Si-doped t-Hf0.75Zr0.25O2 (P42/nmc, 3.12% Si on cation sites), stress-free, one quasi-random Hf23Zr8SiO64 cell; r²SCAN+rVV10 (remark: the tetragonal cell is distorted, and is tetragonal only on average); mean Bader charge of Si: 3.31 e; mean Bader charge of Hf: 2.74 e; mean Bader charge of Zr: 2.70 e; mean Bader charge of O: -1.37 e